DFT results

Within r²SCAN, Sn4S3Se (Pmmm) is found to have a volume of 25 Å³/atom. Sc2Se2Te (Immm) (at 1 GPa) was studied in GGA-PBEsol, where its volume equals 25 Å³/atom. Sc2SrO4 (Ama2, orthorhombic) was studied in rigid-ion Morse (force field), where its volume equals 18 Å³/atom. Within rVV10, BiPTe2IBr (Pm, monoclinic) is found to have a volume of 34 Å³/atom. Within PET-MAD-S 1.6 (machine-learned potential), Au2HgGeTe4 (I-42m) (-1% uniaxial strain along [100]) is found to have a volume of 32 Å³/atom. Within Tersoff (force field), SiGe (P3m1) (+1.5% biaxial strain in the (0001) plane) is found to have a volume of 22 Å³/atom. Al4Ga4TeSe7 (P3m1, trigonal) (+1% [11-20] uniaxial strain) was studied in PET-MAD-S 1.6+D3(BJ) (machine-learned potential), where its volume equals 25 Å³/atom. Within SevenNet-0 (machine-learned potential), Ga2Sr3O6 (I4/mmm, tetragonal) is found to have a volume of 14 Å³/atom. NbCrSr2O6 (C2/m, monoclinic) (4 GPa) was studied in r²SCAN (remark: not the ground state), where its volume equals 12 Å³/atom. PbAuNi2 (Fm-3m, cubic) was studied in r²SCAN, where its volume equals 15 Å³/atom. Within r²SCAN, CoCaNaH6 (F-43m, cubic) is found to have a volume of 9 Å³/atom. ZnMg3N (Pm-3m, cubic) was studied in mBEEF, where its volume equals 15 Å³/atom. Pt5Rh (C2/m, monoclinic) was studied in r2SCAN+SOC, where its volume equals 15 Å³/atom. LaGaZn (C2/m) was studied in r2SCAN+D4+SOC, where its volume equals 22 Å³/atom. Within GGA-PBEsol, Ga2Ti (Cmmm, orthorhombic) (remark: doubtful: the cells may differ in a second way, such as a distortion that only some of them made, so their differences needn't come from the stated change) is found to have a volume of 15 Å³/atom. Within GGA-PBEsol, Sr2MoWO8 (I-4) is found to have a volume of 14 Å³/atom. PdZrTiHf (P4mm, tetragonal) was studied in r²SCAN, where its volume equals 19 Å³/atom. CaCu2Sn (R-3m) was studied in PET-MAD-S 1.6 (machine-learned potential), where its volume equals 21 Å³/atom. Within vdW-DF3-opt2, Ga4TeSeS2 (R3m, rhombohedral) is found to have a volume of 25 Å³/atom. Within r2SCAN+D4, Na4BaAs2 (R-3m) is found to have a volume of 27 Å³/atom. Kr (Pm-3n, cubic) (1.5 GPa) was studied in rVV10, where its volume equals 37 Å³/atom. InZnTi4O2 (P-6m2, hexagonal) was studied in HISS, where its volume equals 13 Å³/atom. LiYSeTe (R3m) was studied in r²SCAN, where its volume equals 26 Å³/atom. AgTiMg4 (P4/mmm, tetragonal) was studied in GGA-PBEsol, where its volume equals 19 Å³/atom. Within r²SCAN, Li3Mg2BiO6 (C2/m) is found to have a volume of 10 Å³/atom. Al2Mg2Se5 (P-3m1, trigonal) was studied in SevenNet-l3i5+D3(BJ) (machine-learned potential), where its volume equals 23 Å³/atom. half-Heusler RuTaSb was studied in r2SCAN+rVV10, where its volume equals 19 Å³/atom. Within r²SCAN, KGaSiS4 (I-4) is found to have a volume of 25 Å³/atom. MoP4 (C2/m, monoclinic) was studied in GGA-PBEsol, where its volume equals 16 Å³/atom. Within optPBE-vdW, ZnAgSrGe2 (I-4m2, tetragonal) is found to have a volume of 22 Å³/atom. Sr2AuAs (Fm-3m) was studied in GGA-PBEsol, where its volume equals 26 Å³/atom. Within vdW-DF, WGe2 (I4/mmm, tetragonal) is found to have a volume of 16 Å³/atom.